In3Al4As5Sb2 [#8], Pb atom occupying an In lattice site (site 2 of 3), 1 in every 9 substituted by DFT-PBEsol (remark: doubtful) -> net spin moment of the cell 0.374 μB, largest spin moment on one atom 0.045 μB
Mg3CdZn3O7 [#160], neutral Mg vacancy (site 1 of 3), simulation box of 42 atoms by DFT-PBEsol (remark: doubtful: the moment doesn't fit the electron count, so bands are partly filled on this k-mesh) -> net spin moment of the cell 1.75 μB, largest spin moment on one atom 0.385 μB
H2CuSe2O6 [#14], Bi atom occupying a Cu lattice site, 1 in every 4 substituted by vdW-DF-cx (remark: not the ground state) -> net spin moment of the cell 2 μB, largest spin moment on one atom 0.450 μB
Hf3Cr2C2N3 [R3m], P substituting for N (site 1 of 3), 1 in 12 by DFT-PBEsol (remark: doubtful) -> net spin moment of the cell 14.05 μB
YCrO4F [#12], neutral O vacancy (site 1 of 3), simulation box of 28 atoms by MGGAC -> net spin moment of the cell 1.991 μB, largest spin moment on one atom 1.872 μB
In2Ge2O7 [Fd-3m], Ca substituting for In, 1 in 8 by r²SCAN+rVV10 -> net spin moment of the cell 1 μB, largest spin moment on one atom 0.072 μB
Ca2MnSnSe4 [#10], neutral O in an interstitial position, simulation box of 32 atoms by BEEF-vdW -> net spin moment of the cell 20 μB, largest spin moment on one atom 4.370 μB
Ba2LaTaO6 [C2/m], Mo substituting for Ta, 1 in 4 by DFT-r2SCAN -> net spin moment of the cell 1 μB, largest spin moment on one atom 0.575 μB